First-principles data

At the PBEsol at r²SCAN's lattice level, a substitutional Se impurity paired with O at an interstitial site in silicon (charge 0, Cs symmetry, local vibrational mode: the 2nd highest of 2, mostly of atoms other than the defect's O) shows a harmonic wavenumber (64-site cell, one k-point) of 622 cm-1.
According to r²SCAN+rVV10, the band of the O-H stretch of OH bonded to Hf and Si (one mode per cell) at the reacting site before the step O-H* + (O)2HfCl2* → (O)3HfCl* + HCl (earlier: HfCl4 binds at O-H and loses Cl as HCl, then the grafted group loses Cl as HCl to another O-H) on SiO2 (amorphous, surface OH: 4.1 nm⁻²) (1.5 nm² cell) (remark: such values missed their lab check in r2SCAN+rVV10; one small patch, and a learned potential made the glass) has a harmonic wavenumber of 3646 cm-1, an anharmonic wavenumber (Morse estimate) of 3447 cm-1 and a harmonic wavenumber with D in place of H of 2654 cm-1.
At the PBEsol level, the band of the antisymmetric N-C stretch of CH3 bonded to N (mixed with the skeletal bend at Hf bonded to five N; rock of CH3 bonded to N; 2 modes per cell) at the reacting site after the step N-H* + Hf(NMe2)4 → N-Hf(NMe2)3* + HNMe2 on β-Si3N4(0001) with NH2 and NH coverages of 6.0 and 6.0 nm⁻² (1.5 nm² cell) (remark: such values missed their lab check in r2SCAN+rVV10; the product may have lower forms) shows a harmonic wavenumber (intensity-weighted mean) of 1171 cm-1.
According to HSE06 at r²SCAN's lattice, C on Si's site next to a vacancy of Si in 4H-SiC (P63mc) (4H polytype, charge -1, Cs symmetry, local vibrational mode: the 2nd highest of 3, in a phonon gap) (remark: its lab check passed, but had no case like this; the ground state's spin is unsure) has a harmonic wavenumber of 721 cm-1.
According to r2SCAN, C on the O site paired with Sr on the Hf site in monoclinic hafnium oxide (charge +2, at a 3-fold site of O, C1 symmetry, local vibrational mode: the highest of 3, mainly a stretch of O-C) (remark: its lab check passed, but had no case like this) has a harmonic wavenumber of 1311 cm-1, a harmonic wavenumber (¹³C in place of ¹²C at the defect's C) of 1280 cm-1 and a harmonic wavenumber (¹⁸O in place of ¹⁶O at an O 1.30 Å from the defect's C) of 1288 cm-1.
According to r²SCAN+rVV10, the band of the O-H stretch of weakly hydrogen-bonded OH bonded to two Al (3 modes per cell) at the reacting site after the step O-H* + HfCl4 → O-HfCl3* + HCl on hydroxylated α-Al2O3(0001), with 15.3 bridging OH per nm² (1.4 nm² cell) (remark: such values missed their lab check in r2SCAN+rVV10; the product may have lower forms) has a harmonic wavenumber (intensity-weighted mean) of 3723 cm-1 and a harmonic wavenumber with D in place of H of 2711 cm-1.
According to RPBE at r²SCAN's lattice, C on O's site in monoclinic ZrO2 (P21/c) (charge +3, at a 3-fold site of O, C1 symmetry, local vibrational mode: the 2nd highest of 2, mainly a stretch of O-C) (remark: its lab check passed, but had no case like this) has a harmonic wavenumber of 946 cm-1.
At the ωB97X-D3(BJ) level, gaseous Re(O)H (name: hydridooxorhenium) (remark: a ground state's spin is unsure) shows a harmonic wavenumber (mode 1 of 3 in ascending order) of 622 cm-1, a harmonic wavenumber (mode 2 of 3 in ascending order) of 1098 cm-1 and a harmonic wavenumber (mode 3 of 3 in ascending order) of 2066 cm-1.